Computed values

With r2SCAN, we obtain for an ordered substitutional alloy with Y occupying 1/16 of the Ru sites in ruthenium metal (P63/mmc) (neutral Ru15Y cell of symmetry P-6m2, in tension along [0001], other stresses relaxed) (remark: run without spin, though a magnetic state lies lower at the highest stress) a length of the most stretched Ru–Ru bond at 12.5% tensile strain of 3.088 Å, a length of the most stretched Ru–Ru bond at 15% tensile strain of 3.175 Å, a length of the most stretched Ru–Ru bond at 17.5% tensile strain of 3.262 Å and a length of the most stretched Ru–Ru bond at 20% tensile strain of 3.344 Å.